Co3CuNbTa (Amm2), substitutional tungsten impurity at the tantalum site, 1 in 6 | rev-vdW-DF2 (remark: doubtful: it includes the strain energy of another functional's geometry) | substitution energy: 0.60 eV
AlMoNTi (P63mc), substitutional vanadium impurity at the molybdenum site, 1 in 8 | PET-OMAD-S (machine-learned potential) | substitution energy: -1.03 eV
La6SSn2Te3 (P-1), substitutional hafnium impurity at the lanthanum site (next to 2 S, 1 Sn and 3 Te), 1 in 18 | r2SCAN | substitution energy: 3.26 eV
MgPb3Sn2Te6 (P-1), Sb substituting for Te (next to 3 Pb and 3 Sn), 1 in 18 | r2SCAN | substitution energy: 1.07 eV